| Compound | Space group | Theory | Result |
|---|---|---|---|
| Sr2Zn7F18 | P-1 | r2SCAN | nearest neighbours (Zn–F) 1.94 Å; nearest neighbours (Sr–F) 2.56 Å |
| thulium formate | R3m | r2SCAN | nearest neighbours (H–C) 1.09 Å; nearest neighbours (C–O) 1.25 Å; nearest neighbours (Tm–O) 2.31 Å |
| HfMn2Ga5 | I4/mmm | r2SCAN | nearest neighbours (Mn–Ga) 2.58 Å; nearest neighbours (Hf–Ga) 2.79 Å |
| Sr2PtAl3 | P63/mmc | r2SCAN | nearest neighbours (Pt–Al) 2.71 Å; nearest neighbours (Sr–Al) 3.23 Å |
| SrCoIrAs2 | I-4m2 | r2SCAN | nearest neighbours (Co–As) 2.40 Å; nearest neighbours (Ir–As) 2.40 Å; nearest neighbours (Sr–As) 3.33 Å |
| TaPd4Cu3 | I4/mmm | r2SCAN | nearest neighbours (Pd–Cu) 2.63 Å; nearest neighbours (Ta–Pd) 2.67 Å |
| CaAl2GeO6 | R-3 | r2SCAN | nearest neighbours (Al–O) 1.86 Å; nearest neighbours (Ge–O) 1.90 Å; nearest neighbours (Ca–O) 2.38 Å |
| C15H18N2O2 | P1 | r2SCAN+rVV10 | nearest neighbours (H–N) 1.02 Å; nearest neighbours (C–H) 1.08 Å; nearest neighbours (C–O) 1.23 Å; nearest neighbours (C–C) 1.35 Å |
| Cu5ZnSi | Cmcm | r2SCAN | nearest neighbours (Cu–Si) 2.36 Å; nearest neighbours (Cu–Zn) 2.36 Å |
| Ca3Ge2N2 | P21/m | r2SCAN | nearest neighbours (Ge–N) 1.88 Å; nearest neighbours (Ca–N) 2.33 Å; nearest neighbours (Ge–Ge) 2.39 Å |
| Sr3Ir2Zn3 | Cmcm | r2SCAN | nearest neighbours (Ir–Zn) 2.51 Å; nearest neighbours (Sr–Zn) 3.03 Å |
| Li2BaSi | Pmmn | r2SCAN | nearest neighbours (Li–Li) 2.67 Å; nearest neighbours (Li–Si) 2.68 Å; nearest neighbours (Li–Ba) 3.39 Å |
| SrP3N6H | P21/c | r2SCAN | nearest neighbours (N–H) 1.03 Å; nearest neighbours (P–N) 1.60 Å; nearest neighbours (Sr–N) 2.58 Å |
| Ti2FeSb | P21/m | r2SCAN | nearest neighbours (Ti–Fe) 2.45 Å; nearest neighbours (Fe–Sb) 2.77 Å |
| BaYON | Pca21 | r2SCAN | nearest neighbours (Y–O) 2.24 Å; nearest neighbours (Y–N) 2.27 Å; nearest neighbours (Ba–N) 2.60 Å |
| Rh2TeSCl2 | Cm | r2SCAN+rVV10 | nearest neighbours (Rh–S) 2.31 Å; nearest neighbours (Rh–Cl) 2.44 Å; nearest neighbours (Rh–Te) 2.53 Å |